DFT results

GdAl (Pbcm) by DFT-r2SCAN => energy of formation -0.45 eV/atom
Ti2MoN3 (R-3m) by DFT-r2SCAN => energy of formation -1.37 eV/atom
Ca6SnO8 (Cmmm) by DFT-HSE06 => energy of formation -2.71 eV/atom
PdGeSe (P213) by DFT-r2SCAN => energy of formation -0.41 eV/atom
SrSc4O6 (Cmcm) by DFT-r2SCAN => energy of formation -3.43 eV/atom
HfV2O4(OH)2 (Pnma) by r2SCAN+U => energy of formation -2.46 eV/atom
Zn2Be3GeSi4N10 (Pmc2_1) by DFT-HSE06 => energy of formation -0.96 eV/atom
BaGeN2 (Cmce) by r2SCAN+rVV10 => energy of formation -0.76 eV/atom